r2SCAN meta-GGA gives Ca2 Ir3 Mn1 Si4 (P-4m2) a states at the Fermi level of 0.50 per eV per atom. HSE06 hybrid DFT predicts that K3 Na1 O9 Os2 (P6_3/mmc) has a computed least direct gap of 0.58 eV. r2SCAN meta-GGA predicts that Li2 Pt3 S4 (P2_1/c) has an electrons per atom (filled shells, Pt 5d) of 8.7, a band centre from the valence band top (filled shells, Pt 5d) of -2.58 eV, an electrons per atom (filled shells, S 3p) of 4.6 and a band centre from the valence band top (filled shells, S 3p) of -3.65 eV. r2SCAN+rVV10 predicts that Cs3ErSc2Te6 (C2/m) has a volume of 36.3 Å³ per atom. r2SCAN+rVV10 shifted to the HSE06 gap predicts that Br1 Cl1 H1 Y1 (P-6m2) has a refractive index at 589 nm (across c) of 2.10 and a refractive index at 589 nm (along c) of 2.00. r2SCAN meta-GGA predicts that Sc1 Ti5 Zn6 (C2/m) has a nearest neighbours (Ti–Zn) of 2.72 Å and a nearest neighbours (Sc–Zn) of 2.80 Å. r2SCAN shifted to the HSE06 gap+SOC gives KLiTeI6 (P312) a refractive index at 589 nm (across c) of 3.48 and a refractive index at 589 nm (along c) of 3.07. r2SCAN meta-GGA gives ordered Na0.5Li0.5BeF3 (C2/c) an electron effective mass of 0.67 electron masses.